the reaction AlH(Cp)* → Al(Cp)* + H* on Al/Ir-terminated IrAl(110) was studied in RPBE//rev-vdW-DF2 (remark: this method puts whole depositions too far uphill), where its reaction energy relative to isolated adsorbed species, without coadsorbate interactions equals -1.06 eV. Interstitial scandium in diamond cubic Si [Fd-3m, no. 227] (charge +2, spin 1/2, about C3v symmetry, nucleus: Si with 4 Si at 2.33 to 2.48 Å and 1 Sc at 2.49 Å, 2.49 Å from the atom with the most spin) was studied in r2SCAN on HSE06 geometries, where its net unpaired spin inside the atomic Voronoi polyhedron equals 0.023 electrons. the gas-phase dissociation In(acac)3 → In(acac)2 + acac (acac: acetylacetonato) was studied in PBE0-D3(BJ)//ωB97X-D3(BJ) (remark: not checked against measurements), where its 0 K bond dissociation energy equals 3.73 eV. Within DFT (r2SCAN), a Ga atom (bonded to 5 O; to 4 O without the defect; 3.42 Å from the defect) at an O vacancy (charge 0; the missing O was bonded to 2 In, 1 Ga and 1 Zn; nearest metals In at 1.5 Å, In at 1.7 Å, Ga at 2.3 Å, Zn at 2.9 Å and Ga at 3.4 Å) in amorphous indium gallium zinc oxide with an atomic ratio of In:Ga:Zn = 3:1:2 (remark: such values missed their lab check; a learned potential made the glass; includes a lasting rearrangement of the glass) is found to have a ⁷¹Ga quadrupolar coupling constant C_Q of 17.6 MHz and a quadrupole asymmetry parameter η of 0.37. The reaction O-H* + SiH2I2 → O-SiHI2* + H2 (first ligand exchange) on SiO2(101) (α-cristobalite, 4.9 single silanols/nm²) (lateral cell size 1.63 nm²) was studied in transition-state theory on RPBE//r2SCAN+rVV10 (remark: r2SCAN+rVV10 missed its lab check on barriers), where its log10 of the number of barrier crossings per second per free site from the gas at 1 Torr and 100 °C equals -22.6, its log10 of the number of barrier crossings per second per free site from the gas at 1 Torr and 200 °C equals -17.8, its log10 of the number of barrier crossings per second per free site from the gas at 1 Torr and 300 °C equals -14.7 and its log10 of the number of barrier crossings per second per free site from the gas at 1 Torr and 400 °C equals -12.5. A free-standing 0.75 nm diameter [100] nanowire of Mo [Im-3m] (9 atoms per repeat) was studied in DFT (r2SCAN) (remark: not checked against measurements; magnetic here, unlike the bulk, perhaps spuriously), where its energy per atom relative to the bulk crystal at 0 K equals 1.647 eV/atom and its excess energy per unit nominal surface area at 0 K equals 3.17 J/m^2. An O atom (bonded to 4 In at 2.09 to 2.32 Å) (the higher in coupling of 2 such) in a-In2O3 (defect-free quenched configuration #2) was studied in HSE06 on r2SCAN geometries (remark: such values missed their lab check; a learned potential made the glass), where its NQCC C_Q for ¹⁷O equals -2.06 MHz. An O atom (neighbours Zn at 1.87 Å (which has 3 O), Zn at 2.00 Å (5 O), Zn at 2.01 Å (4 O), In at 2.26 Å (6 O); 3.16 Å from the defect) at an O vacancy (charge 0; the missing O was bonded to 1 In and 3 Zn; nearest metals Zn at 1.7 Å, Zn at 1.8 Å, In at 2.0 Å, Zn at 2.4 Å and In at 3.3 Å) in amorphous In-Zn oxide (In:Zn = 1:3) was studied in HSE06 ΔSCF on r2SCAN geometries (remark: not checked against measurements; a learned potential made the glass), where its ΔEB(O 1s) with respect to the pristine-film O average equals 0.05 eV. the formation of [ScCl(OH)(H2O)4]⁺(aq) from [ScCl(H2O)7]²⁺(aq) with release of H⁺ and 2 H2O into solution was studied in ωB97M-V/SMD//B3LYP-D4 with 12 explicit outer waters plus a DLPNO-CCSD(T) correction found without them (remark: the same calculation in ωB97M-V/SMD missed its lab check; the method's mean absolute error on like measurements is 1.9 log units), where its negative base-10 logarithm of the acid dissociation constant at 25 °C equals 1.5. Within ωB97M-V//ωB97X-D3(BJ), the silylation channel of the gas-phase HfF4 + Si2H6 reaction leading to Hf(SiH3)F3 + SiH3F (remark: not checked against measurements) is found to have a ΔH‡(298 K) relative to separated reactants on the singlet surface of 132.3 kJ/mol. A Zn atom (bonded to 4 O at 1.91 to 1.98 Å) (the lower in coupling of 2 such) in amorphous In-Zn mixed oxide with a molar In-to-Zn ratio of 1:5 (defect-free quenched configuration #2) was studied in DFT (r2SCAN) (remark: such values missed their lab check; a learned potential made the glass), where its ⁶⁷Zn quadrupole coupling C_Q (eQV_zz/h) equals 12.6 MHz and its quadrupole asymmetry parameter η equals 0.48. Within r2SCAN + T-matrix and Boltzmann transport, V_N in wurtzite InN (net charge +3 per defect, number density 1 x 10^20/cm^3, scattering by free charge carriers excluded) (remark: this method missed its lab check on dopants that give free carriers; the defect's scattering is probably a little low; a lower structure may have been missed; this charge state may not be the stable one) is found to have an average phonon-defect scattering rate at 0.5 THz of 0.097 ns⁻¹, an average phonon-defect scattering rate at 1 THz of 1.8 ns⁻¹, an average phonon-defect scattering rate at 1.5 THz of 18 ns⁻¹, an average phonon-defect scattering rate at 2 THz of 100 ns⁻¹, an average phonon-defect scattering rate at 3 THz of 91 ns⁻¹ and an average phonon-defect scattering rate at 4 THz of 68 ns⁻¹. Within HSE06 on r2SCAN geometries, an O atom (bonded to 1 In, 1 Ga and 1 Zn; 3.40 Å from the defect) at an O vacancy holding one H (charge +1; as H on metal; the missing O was bonded to 1 Ga and 2 Zn; nearest metals Ga at 1.5 Å, Zn at 2.0 Å, Zn at 2.6 Å, Ga at 2.9 Å and Ga at 2.9 Å) in amorphous InGaZnO4 (cooled at 3 K/ps) (remark: such values missed their lab check; a learned potential made the glass; includes a lasting rearrangement of the glass) is found to have a NQCC C_Q for ¹⁷O of -4.98 MHz. Within HSE06 (partly with r2SCAN force constants) + T-matrix and Boltzmann transport, tungsten incorporated on the gallium sublattice in monoclinic Ga2O3 (Ga_oct site, charge state +3, n_def = 1 × 10²⁰ cm⁻³, scattering by free carriers not included) (remark: the same calculation in r2SCAN missed its lab check on dopants that give free carriers; the defect's scattering is probably a little low; the change in the bonds probably reaches beyond the atoms calculated) is found to have a mean phonon-defect scattering rate τ⁻¹ at 1.5 THz from the force-constant perturbation VK alone of 310 ns⁻¹, a mean phonon-defect scattering rate τ⁻¹ at 2 THz from the force-constant perturbation VK alone of 210 ns⁻¹, a mean phonon-defect scattering rate τ⁻¹ at 3 THz from the force-constant perturbation VK alone of 180 ns⁻¹, a mean phonon-defect scattering rate τ⁻¹ at 4 THz from the force-constant perturbation VK alone of 140 ns⁻¹ and a mean phonon-defect scattering rate τ⁻¹ at 6 THz from the force-constant perturbation VK alone of 120 ns⁻¹. Within RPBE//r2SCAN+rVV10, the ligand transfer F* + SiCl3(CH3) → Cl* + SiFCl2(CH3), which hands Cl to the added Al atom (originally bonded to 5 F) on (01-12) face of α-AlF3 after addition of one AlF3 formula unit (A = 1.92 nm² per surface cell) (remark: r2SCAN+rVV10 missed its lab check on barriers; a lower path may exist; the barrier may be largely the molecule's release from another site) is found to have a ΔE‡ relative to the adsorbed state of 1.08 eV, a saddle-point energy relative to the separated reactants of 1.39 eV, an activation energy of the reverse reaction, measured from the adsorbed products of 1.60 eV and a largest cumulative energy rise from any state to a later one on the reaction and desorption pathway of 1.39 eV. Within HSE06 on r2SCAN geometries, an O atom (bonded to 2 In and 2 Zn; 3.70 Å from the defect) at interstitial H (charge -1; as a hydroxyl; nearest metals Zn at 2.4 Å, Zn at 2.5 Å, Ga at 2.5 Å, Ga at 2.8 Å and In at 3.2 Å) in amorphous In-Ga-Zn oxide (In:Ga:Zn = 1:1:4) (remark: such values missed their lab check; a learned potential made the glass; it may ionize in a larger cell; metals trap two of the electrons, and in HSE06 such forms are almost never as stable as charge +1; includes a lasting rearrangement of the glass; the sign means little, as η is near 1) is found to have a NQCC C_Q for ¹⁷O of -2.64 MHz.